Simulation summary

| formula | case | method | remark | reaction energy for uptake of the ligand [eV] |
|---|---|---|---|---|
| fluorinated monoclinic ZrO2(-111), with 18.0 F per nm² | reaction Zr(HCOO)2* + F* + HCOOH(g) → Zr(HCOO)3* + HF(g) at a top Zr atom (originally bonded to 6 F; already out on the surface, 6.4 Å from its lattice site), in a rebuilt form of the surface, 1.33 nm² cell | RPBE//r2SCAN+rVV10 | not checked against measurements; includes a rearrangement of the surface; the surface has many rebuilt forms, and lower ones may exist; the surface is metastable, as it has a lower form | 0.64 |